Calculated properties

Calculations on Ca2CrTc2O12 in C2/c with r²SCAN yield a net moment of 0.00 μB per atom. With HSE, we obtain for Fe4SnSe9 in P-1 a calculated band gap of 1.25 eV. Calculations on CaCdZn2F8 in I-4 with r²SCAN yield a net moment of 0.00 μB per atom. With r2SCAN+rVV10, we obtain for RbSnGeSiP3 in C2/m a bulk modulus of 24 GPa. With r²SCAN, we obtain for ScPd7 in I4/mmm a density of 10.72 g/cm³, an energy above competing phases of 8 meV/atom, a cohesive energy of 4.55 eV/atom and a states at Fermi level of 1.11 per eV per atom. With r²SCAN, we obtain for LuWN3 in Pbcn a binding energy of a hydrogen-like donor of 116.6 meV, an orbital radius of a hydrogen-like donor of 4.3 Å and a static permittivity that screens a point charge of 14.8. Calculations on Cs3Ca2F7 in I4/mmm with r²SCAN yield a shear modulus of 20 GPa and a Young's modulus of 52 GPa. With r²SCAN, we obtain for Na4RuIr3Ge4 in P-42m a volume of 19.6 Å³ per atom. Calculations on Mg2HfTiN4 in P2/m with r2SCAN+rVV10 yield a calculated band gap of 0.88 eV. With r²SCAN, we obtain for LiSn3 in R-3m a net moment of 0.00 μB per atom. Calculations on RbSr2Th2Ti4VO16 in P2_1/c with HSE yield a calculated band gap of 1.35 eV. With HSE, we obtain for K40Cu7GaO16Se8 in Imm2 a calculated band gap with spin-orbit coupling of 1.94 eV, a density of 2.48 g/cm³ and an energy above competing phases of 18 meV/atom.